Calculated properties

formula  symmetry  theory  remark  result
Sn2IrO6  P21/c, monoclinic  r²SCAN+rVV10  -  volume magnetization μ_0M 0.00 T; energy of the lowest non-ferromagnetic order relative to the ferromagnetic state -21 meV per magnetic atom
FeOsO4  P21212, orthorhombic  r2SCAN meta-GGA  -  volume magnetization μ_0M 0.00 T
Gd2Ni2O5  R32, rhombohedral  r²SCAN+U  -  volume magnetization μ_0M 0.14 T; energy of the lowest non-ferromagnetic order relative to the ferromagnetic state -42 meV per magnetic atom
Cu3VO5  P2/c, monoclinic  r²SCAN+U  the magnetic order is undecided  volume magnetization μ_0M 0.00 T; energy of the lowest non-ferromagnetic order relative to the ferromagnetic state -1 meV per magnetic atom